First-principles data

When aluminum arsenate (space group I4̄, tetragonal) (+0.8% biaxial strain in the (001) plane) is calculated with MACE-MPA-0+D3(BJ) (machine-learned potential), the strain energy is 0.197 meV atom⁻¹ and the average in-plane stress (tensile positive) is 0.239 GPa.
When ClPZr (space group P3m1, trigonal) (+2.4% biaxial strain in the (0001) plane, other dimensions held) is calculated with PET-OMAD-S+D3(BJ) (machine-learned potential), the strain energy is 9.849 meV atom⁻¹ and the average in-plane stress (tensile positive) is 2.917 GPa.
When trechmannite (AgAsS₂) (+2% biaxial strain in the (0001) plane) is calculated with DFT-PBEsol, the strain energy is 2.865 meV atom⁻¹ and the average in-plane stress (tensile positive) is 1.182 GPa.
We ran GFN1-xTB (tight binding) on boron nitride (space group P6̄m2, hexagonal) (+3% biaxial strain in the (0001) plane, other dimensions held) and found that its strain energy is 51.21 meV atom⁻¹ and its average in-plane stress (tensile positive) is 27.45 GPa.
When ordered In₀.₂Ga₀.₈As₀.₅Sb₀.₅ (space group Cm, monoclinic) (-2% biaxial strain in the (001) plane) is calculated with DFT-PBEsol (remark: doubtful), the strain energy is 7.353 meV atom⁻¹.
When boron thiophosphate (space group I222, orthorhombic) (+2.4% biaxial strain in the (001) plane) is calculated with CHGNet 0.3.0+D3(BJ) (machine-learned potential) (remark: doubtful: it relaxed to a cell whose proportions differ from the given one's by over 8%), the strain energy is 0.824 meV atom⁻¹ and the average in-plane stress (tensile positive) is 0.178 GPa.
When As₂B₃P (space group Imm2, orthorhombic) (+0.8% biaxial strain in the (100) plane) is calculated with rev-vdW-DF2, the strain energy is 1.880 meV atom⁻¹ and the average in-plane stress (tensile positive) is 2.818 GPa.
We ran EAM (force field) on ordered W₀.₅Mo₀.₅Al₅ (space group P312, trigonal) (-1% uniaxial strain along [1-100]) and found that its strain energy is 0.378 meV atom⁻¹ and its uniaxial stress (+ tensile, − compressive) is -0.774 GPa.
We ran SevenNet-0+D3(BJ) (machine-learned potential) on Bi2Te2Se (space group R-3m) (-3% biaxial strain in the (0001) plane) and found that its strain energy is 9.334 meV atom⁻¹ and its average in-plane stress (tensile positive) is -1.589 GPa.
When ordered Ga₀.₅Al₀.₅As₀.₅Sb₀.₅ (space group P3m1, trigonal) (+1.6% biaxial strain in the (0001) plane, other dimensions held) is calculated with PET-OMat-S (machine-learned potential), the strain energy is 5.551 meV atom⁻¹ and the average in-plane stress (tensile positive) is 1.991 GPa.
We ran DFT (LDA) on ordered Hg₀.₅Zn₀.₅Te (space group P3m1, trigonal) (+1.5% biaxial strain in the (0001) plane) and found that its strain energy is 3.696 meV atom⁻¹ and its average in-plane stress (tensile positive) is 1.267 GPa.
When AgCl₂Li (space group R3̄m, rhombohedral) (+1% uniaxial strain along [0001]) is calculated with DFT-PBEsol, the strain energy is 0.139 meV atom⁻¹ and the uniaxial stress (+ tensile, − compressive) is 0.326 GPa.
When ZrTaCN (space group P3m1) (-0.5% biaxial strain in the (0001) plane) is calculated with PET-OMAD-S (machine-learned potential), the strain energy is 1.060 meV atom⁻¹ and the average in-plane stress (tensile positive) is -3.051 GPa.
When ordered GaAs₀.₂₅Sb₀.₇₅ (space group R3m, rhombohedral) (+1.5% biaxial strain in the (0001) plane) is calculated with MACE-MPA-0+D3(BJ) (machine-learned potential), the strain energy is 4.380 meV atom⁻¹ and the average in-plane stress (tensile positive) is 1.677 GPa.
We ran DFT (LDA) on Ag3In (space group P-3m1) (-2.4% biaxial strain in the (0001) plane) and found that its strain energy is 14.10 meV atom⁻¹ and its average in-plane stress (tensile positive) is -5.580 GPa.
When Zn2AsBr (space group P2) (-1.6% biaxial strain in the (001) plane) is calculated with PBE+D3(BJ), the strain energy is 2.812 meV atom⁻¹ and the average in-plane stress (tensile positive) is -1.137 GPa.
When GaAlN2 (space group P3m1) (-0.5% uniaxial strain along [1-100]) is calculated with LAK, the strain energy is 0.370 meV atom⁻¹ and the uniaxial stress (+ tensile, − compressive) is -1.731 GPa.
We ran bond-order (force field) on wurtzite cadmium selenide (space group P6₃mc, hexagonal) (-1.5% uniaxial strain along [0001]) and found that its strain energy is 1.200 meV atom⁻¹ and its uniaxial stress (+ tensile, − compressive) is -1.005 GPa.
When Li₂NbO₆Sb (space group R3̄, rhombohedral) (-2% uniaxial strain along [11-20]) is calculated with PET-OMat-S (machine-learned potential), the strain energy is 2.831 meV atom⁻¹ and the uniaxial stress (+ tensile, − compressive) is -4.204 GPa.
When Mn2FeTe3 (space group R-3c) (-3% biaxial strain in the (0001) plane) is calculated with PET-OMat-S (machine-learned potential) (remark: doubtful: it relaxed to a cell whose proportions differ from the given one's by over 8%), the strain energy is 9.896 meV atom⁻¹ and the average in-plane stress (tensile positive) is -2.366 GPa.
When In2GaAl2P5 (space group Cm) (+0.75% biaxial strain in the (100) plane) is calculated with MACE-MPA-0 (machine-learned potential), the strain energy is 1.216 meV atom⁻¹ and the average in-plane stress (tensile positive) is 1.123 GPa.
We ran DFT-r2SCAN on a sheet of MgSnS2 (+4% uniaxial strain along a shortest lattice vector) and found that its strain energy is 5.782 meV atom⁻¹ and its uniaxial stress (tension positive) is 1.322 N/m.
We ran PET-OMat-S (machine-learned potential) on HfTi2VO8 (space group P2) (+1% uniaxial strain along [010]) and found that its strain energy is 0.545 meV atom⁻¹ and its uniaxial stress (+ tensile, − compressive) is 1.443 GPa.
We ran EAM (force field) on Co₅Fe₆Ni (space group Pmmm, orthorhombic) (+0.8% uniaxial strain along [010]) and found that its strain energy is 0.145 meV atom⁻¹ and its uniaxial stress (+ tensile, − compressive) is 0.520 GPa.